At the HSE06 hybrid DFT level, a missing Si atom complexed with H in an interstitial position (v_Si–H_i) in 3C-SiC (3C, charge state 0, S = 3/2, approx. C_3v symmetry) (remark: a state with opposed spins is lower; not HSE06's ground state) shows a N↑ − N↓ summed over all C atoms of 2.76 electrons, a N↑ − N↓ summed over all H atoms of 0.10 electrons and a N↑ − N↓ summed over all Si atoms of 0.15 electrons.